Calculated properties

At the LAK on r2SCAN geometries level, an O atom (bonded to 3 In and 1 Ga; to 3 In without the defect; 3.94 Å from the defect) at interstitial H (charge -1; as a hydroxyl; nearest metals Zn at 2.5 Å, In at 2.7 Å, In at 2.9 Å, Zn at 3.0 Å and In at 3.4 Å) in amorphous InGaZnO4 of low density (5.24 g/cm³) (remark: such values missed their lab check; a learned potential made the glass; the structure isn't a minimum in HSE06; it may ionize in a larger cell; metals trap two of the electrons, and in HSE06 such forms are almost never as stable as charge +1) shows a nuclear quadrupole coupling constant C_Q of ¹⁷O of 1.70 MHz.